First-principles data

With r2SCAN, we obtain for Ga2BP3 (Cmc21) a frequency of the lowest Γ-point optical mode (negative values denote imaginary frequencies) of 103.3 cm^-1, an average ε$_{∞}$ of 9.735 and an isotropically averaged refractive index n(λ → ∞) of 3.120.
With r2SCAN, we obtain for In$_{4}$AlAsSb$_{4}$ (No. 160) a frequency of the lowest Γ-point optical mode (negative values denote imaginary frequencies) of 27.56 cm^-1.
With PBEsol, we obtain for Ba$_{4}$GeP (No. 123) (shear strain of +3.6% between the [110] and [001] directions) a frequency of the lowest Γ-point optical mode (negative values denote imaginary frequencies) of 32.09 cm^-1.
With PBEsol, we obtain for Y3CoNi2 (P4/mmm) a frequency of the lowest Γ-point optical mode (negative values denote imaginary frequencies) of 68.64 cm^-1.
Calculations on LuTaSe$_{4}$ (No. 13) (-1% uniaxial deformation along [010]) with r2SCAN yield a frequency of the lowest Γ-point optical mode (negative values denote imaginary frequencies) of 52.91 cm^-1.
Calculations on Pb$_{4}$SnSe$_{2}$Te$_{3}$ (No. 160) (-4.5% equibiaxial strain in (0001)) with r2SCAN yield a frequency of the lowest Γ-point optical mode (negative values denote imaginary frequencies) of -29.49 cm^-1.
With PET-OMAD-S (machine-learned potential), we obtain for ZrTa$_{2}$AlC$_{2}$ (No. 194) a frequency of the lowest Γ-point optical mode (negative values denote imaginary frequencies) of 52.64 cm^-1.
Calculations on CaGe (No. 63) with MACE-MPA-0 (machine-learned potential) yield a frequency of the lowest Γ-point optical mode (negative values denote imaginary frequencies) of 78.99 cm^-1.
With WC, we obtain for MgCu$_{4}$Tl (No. 216) a frequency of the lowest Γ-point optical mode (negative values denote imaginary frequencies) of 90.32 cm^-1.
With PBEsol, we obtain for Ga$_{2}$AlN$_{2}$As (No. 156) (under 4 GPa) a frequency of the lowest Γ-point optical mode (negative values denote imaginary frequencies) of 34.54 cm^-1.
With r2SCAN, we obtain for MgHfPd (No. 129) a frequency of the lowest Γ-point optical mode (negative values denote imaginary frequencies) of 89.46 cm^-1.
Calculations on ZnAl2O4 (Cmcm) with MACE-MPA-0 (machine-learned potential) yield a frequency of the lowest Γ-point optical mode (negative values denote imaginary frequencies) of 60.80 cm^-1.
Calculations on Hf$_{2}$TiCN (No. 160) with PET-MAD-S 1.6 (machine-learned potential) yield a frequency of the lowest Γ-point optical mode (negative values denote imaginary frequencies) of 105.0 cm^-1.
Calculations on Ga$_{7}$AlN$_{8}$ (No. 160) with r2SCAN yield a frequency of the lowest Γ-point optical mode (negative values denote imaginary frequencies) of 61.53 cm^-1, a directionally averaged lattice thermal conductivity κ$_{L}$ at room temperature of 129.8 W/(m·K), a κ$_{L}$ perpendicular to c at room temperature of 147.7 W/(m·K), a c-axis κ$_{lat}$ at room temperature of 93.94 W/(m·K) and a Tr(κ$_{L}$)/3 at room temperature with zero isotopic mass variance of 154.7 W/(m·K).
Calculations on Zr$_{3}$Ti$_{3}$Al$_{2}$Si (No. 189) with PBEsol yield a frequency of the lowest Γ-point optical mode (negative values denote imaginary frequencies) of 137.8 cm^-1.
With r2SCAN, we obtain for RbTaSCl4 (C2) (-1% biaxial strain in the (010) plane) a frequency of the lowest Γ-point optical mode (negative values denote imaginary frequencies) of 45.56 cm^-1, an average ε$_{∞}$ of 3.243 and an isotropically averaged refractive index n(λ → ∞) of 1.801.
Calculations on Mg2Zn3S4Te (R3m) (-1.5% biaxial strain in the (0001) plane) with r2SCAN yield a frequency of the lowest Γ-point optical mode (negative values denote imaginary frequencies) of 28.40 cm^-1.
Calculations on CuZn$_{2}$GaTe$_{4}$ (No. 121) with MACE-MPA-0 (machine-learned potential) yield a frequency of the lowest Γ-point optical mode (negative values denote imaginary frequencies) of 55.30 cm^-1.
Calculations on SrAuAs (P63/mmc) with PBEsol yield a frequency of the lowest Γ-point optical mode (negative values denote imaginary frequencies) of 53.07 cm^-1.
With r2SCAN, we obtain for Cd$_{5}$Hg$_{2}$S$_{6}$Se (No. 44) a frequency of the lowest Γ-point optical mode (negative values denote imaginary frequencies) of 16.88 cm^-1.
With r2SCAN, we obtain for CuAgBa$_2$Te$_2$F$_2$ (No. 115) (at 3 gigapascals) a frequency of the lowest Γ-point optical mode (negative values denote imaginary frequencies) of 15.60 cm^-1, an average ε$_{∞}$ of 6.037 and an isotropically averaged refractive index n(λ → ∞) of 2.457.
Calculations on PbBrI (No. 166) (+2% (0001) biaxial strain, out-of-plane dimension fixed) with PET-OMAD-S+D3(BJ) (machine-learned potential) yield a frequency of the lowest Γ-point optical mode (negative values denote imaginary frequencies) of 17.03 cm^-1.
With PBEsol, we obtain for Sn4CdS3Se2 (I4mm) (on the lattice of Pb4CdS3Se2) a frequency of the lowest Γ-point optical mode (negative values denote imaginary frequencies) of -90.18 cm^-1.
Calculations on CdIn$_{2}$SiN$_{4}$ (No. 121) (under 5 GPa) with r2SCAN yield a frequency of the lowest Γ-point optical mode (negative values denote imaginary frequencies) of 121.6 cm^-1.
Calculations on Mg$_{2}$SeTe (No. 156) (under 4.5 GPa) with PET-OMAD-S (machine-learned potential) yield a frequency of the lowest Γ-point optical mode (negative values denote imaginary frequencies) of 26.72 cm^-1.
With HISS, we obtain for anti-CdI2-type Ti$_{2}$O (-2% uniaxial deformation along [1-100]) a frequency of the lowest Γ-point optical mode (negative values denote imaginary frequencies) of 197.7 cm^-1.
Calculations on PdCuAsS (No. 129) with PBEsol yield a frequency of the lowest Γ-point optical mode (negative values denote imaginary frequencies) of 31.34 cm^-1.
Calculations on TlPS2Se2 (C2) with PBEsol yield a frequency of the lowest Γ-point optical mode (negative values denote imaginary frequencies) of 45.48 cm^-1.
Calculations on CdZn$_{3}$S$_{3}$Se (No. 160) with PET-OMat-S+D3(BJ) (machine-learned potential) yield a frequency of the lowest Γ-point optical mode (negative values denote imaginary frequencies) of 59.88 cm^-1, a directionally averaged lattice thermal conductivity κ$_{L}$ at room temperature of 10.71 W/(m·K), a κ$_{L}$ perpendicular to c at room temperature of 10.66 W/(m·K), a c-axis κ$_{lat}$ at room temperature of 10.82 W/(m·K) and a Tr(κ$_{L}$)/3 at room temperature with zero isotopic mass variance of 11.09 W/(m·K).
Calculations on InGa$_{3}$P$_{3}$Sb (No. 156) (under 2 GPa) with r2SCAN yield a frequency of the lowest Γ-point optical mode (negative values denote imaginary frequencies) of 43.06 cm^-1.
With r2SCAN, we obtain for Zr2VMo2 (R-3m) a frequency of the lowest Γ-point optical mode (negative values denote imaginary frequencies) of 145.3 cm^-1.
Calculations on Cs$_{4}$BeP$_{2}$ (No. 166) with BEEF-vdW yield a frequency of the lowest Γ-point optical mode (negative values denote imaginary frequencies) of 37.58 cm^-1.